Simulation summary

We ran DFT (LDA) on Pr-substituted polar orthorhombic Hf0.5Zr0.5O2 with Pr on 6.25% of cation sites and 1.56% of the O sites vacant to compensate it (stress-free, one quasi-random Hf15Zr15Pr2O63 cell, uniform polarization reversal through the tetragonal structure) (remark: the same calculation in r2SCAN+rVV10 missed its lab check; the tetragonal structure is distorted; real films switch at far lower fields) and found that its intrinsic coercive field from the maximum slope of the switching path, forward is 15.0 MV/cm and its intrinsic coercive field from the maximum slope of the switching path, backward is 10.7 MV/cm.
When Y-substituted polar orthorhombic HfO2 with Y on 12.5% of cation sites and 3.12% of the O sites vacant to compensate it ((001) film at -2% biaxial strain, one quasi-random Hf28Y4O62 cell, uniform polarization reversal through the tetragonal structure) is calculated with r²SCAN+rVV10 (remark: this method missed its lab check; real films switch at far lower fields), the intrinsic coercive field from the maximum slope of the switching path, forward is 8.7 MV/cm and the intrinsic coercive field from the maximum slope of the switching path, backward is 4.1 MV/cm.
When polar orthorhombic (Pca21) HfO2 with Gd on 6.25% of the cation sites and compensating vacancies on 1.56% of the O sites ((001) film at 0% biaxial strain, one quasi-random Hf30Gd2O63 cell, uniform polarization reversal with the polar and spacer layers swapping roles) is calculated with DFT (LDA) (remark: the same calculation in r2SCAN+rVV10 missed its lab check; real films switch at far lower fields), the intrinsic coercive field from the maximum slope of the switching path, forward is 18.1 MV/cm and the intrinsic coercive field from the maximum slope of the switching path, backward is 15.8 MV/cm.
We ran DFT-r2SCAN on wurtzite Al0.75Sc0.25N carrying Be on the cation sublattice at 2.08% site occupancy and O on the anion sublattice at 2.08% site occupancy (stress-free, one quasi-random Al35Sc12BeN47O cell, uniform polarization reversal through the layered hexagonal structure) (remark: the same calculation in r2SCAN+rVV10 missed its lab check; real films switch at far lower fields) and found that its intrinsic coercive field from the maximum slope of the switching path, forward is 18.5 MV/cm and its intrinsic coercive field from the maximum slope of the switching path, backward is 17.9 MV/cm.
We ran DFT-PBEsol on Be-Ti co-doped wurtzite GaN with 12.5% Be and 12.5% Ti on the cation sites (stress-free, one quasi-random Ga36Be6Ti6N48 cell, uniform polarization reversal through the layered hexagonal structure) (remark: the same calculation in r2SCAN+rVV10 missed its lab check; real films switch at far lower fields) and found that its intrinsic coercive field from the maximum slope of the switching path, forward is 25.4 MV/cm and its intrinsic coercive field from the maximum slope of the switching path, backward is 26.0 MV/cm.
We ran r²SCAN+rVV10 on polar o-ZrO2 with 12.5% of the cations replaced by Ti ((001) film at -2% biaxial strain, one quasi-random Zr28Ti4O64 cell, uniform polarization reversal with oxygen crossing the cation planes, through Pbcm) (remark: this method missed its lab check; real films switch at far lower fields) and found that its intrinsic coercive field from the maximum slope of the switching path, forward is 10.7 MV/cm and its intrinsic coercive field from the maximum slope of the switching path, backward is 10.5 MV/cm.
We ran DFT (LDA) on wurtzite AlN with Mg on 16.7% of the cation sites and Hf on 16.7% of the cation sites ((0001) film at 0% biaxial strain, one quasi-random Al32Mg8Hf8N48 cell, uniform polarization reversal through the layered hexagonal structure) (remark: the same calculation in r2SCAN+rVV10 missed its lab check; real films switch at far lower fields) and found that its intrinsic coercive field from the maximum slope of the switching path, forward is 21.8 MV/cm and its intrinsic coercive field from the maximum slope of the switching path, backward is 21.3 MV/cm.
We ran r²SCAN+rVV10 on Li-P co-doped wurtzite AlN with 4.17% Li and 4.17% P on the cation sites (stress-free, one quasi-random Al44Li2P2N48 cell, uniform polarization reversal through the layered hexagonal structure) (remark: this method missed its lab check; real films switch at far lower fields) and found that its intrinsic coercive field from the maximum slope of the switching path, forward is 30.7 MV/cm and its intrinsic coercive field from the maximum slope of the switching path, backward is 30.6 MV/cm.
We ran DFT-r2SCAN on Sc-substituted polar orthorhombic Hf0.75Zr0.25O2 with Sc on 12.5% of cation sites and 3.12% of the O sites vacant to compensate it (stress-free, one quasi-random Hf21Zr7Sc4O62 cell, uniform polarization reversal with oxygen crossing the cation planes, through Pbcm) (remark: the same calculation in r2SCAN+rVV10 missed its lab check; real films switch at far lower fields) and found that its intrinsic coercive field from the maximum slope of the switching path, forward is 19.7 MV/cm and its intrinsic coercive field from the maximum slope of the switching path, backward is 22.4 MV/cm.
When Mg,W-codoped polar orthorhombic Hf0.5Zr0.5O2 (Pca2₁) with 6.25% Mg and 6.25% W on the cation sites (stress-free, one quasi-random Hf14Zr14Mg2W2O64 cell, uniform polarization reversal through the tetragonal structure) is calculated with DFT (LDA) (remark: the same calculation in r2SCAN+rVV10 missed its lab check; the tetragonal structure is distorted; real films switch at far lower fields), the intrinsic coercive field from the maximum slope of the switching path, forward is 12.8 MV/cm and the intrinsic coercive field from the maximum slope of the switching path, backward is 12.7 MV/cm.
We ran DFT (LDA) on Sr,Mo-codoped polar orthorhombic ZrO2 (Pca2₁) with 6.25% Sr and 6.25% Mo on the cation sites (stress-free, one quasi-random Zr28Sr2Mo2O64 cell, uniform polarization reversal through the tetragonal structure) (remark: the same calculation in r2SCAN+rVV10 missed its lab check; probably an upper bound; real films switch at far lower fields) and found that its intrinsic coercive field from the maximum slope of the switching path, forward is 9.9 MV/cm and its intrinsic coercive field from the maximum slope of the switching path, backward is 10.1 MV/cm.
We ran DFT-PBEsol on wurtzite-structure AlN with 8.33% of its cation sites occupied by Fe (stress-free, one quasi-random Al44Fe4N48 cell, uniform polarization reversal through the layered hexagonal structure) (remark: the same calculation in r2SCAN+rVV10 missed its lab check; an electronic state is unsure; real films switch at far lower fields) and found that its intrinsic coercive field from the maximum slope of the switching path, forward is 28.7 MV/cm and its intrinsic coercive field from the maximum slope of the switching path, backward is 29.0 MV/cm.